Calculated properties

1. non-crystalline InGaZnO4 formed by cooling at 3 kelvin per picosecond, Zn atom (bonded to 3 O; to 4 O without the defect; 1.38 Å from the defect) at an O vacancy (charge 0; the missing O was bonded to 2 Ga and 1 Zn; nearest metals Zn at 1.4 Å, Ga at 1.6 Å, Ga at 2.6 Å, Ga at 3.2 Å and Zn at 3.5 Å): r2SCAN meta-GGA (remark: such values missed their lab check; a learned potential made the glass; the sign means little, as η is near 1) ⁶⁷Zn NMR quadrupolar coupling parameter C_Q -8.3 MHz, asymmetry ηQ of the quadrupole coupling tensor 0.97